Task: estimate the HSE12 result for the (100) facet of Mn5ZnGa2 [I4/mmm] (3.8-Å-thick slab) (remark: doubtful: the cells may be in different spin or electronic states, so their differences needn't come from the stated change).
Answer: net magnetic moment 2.00 μB per atom

Task: estimate the HISS result for Na3LiNpO5 [Cm].
Answer: net magnetic moment 0.10 μB per atom

Task: estimate the DFT (LDA) result for MnRuNiGa [F-43m].
Answer: net magnetic moment 0.96 μB per atom

Task: estimate the DFT (PBEsol) result for TiCu2Ag6 [Immm].
Answer: net magnetic moment 0.08 μB per atom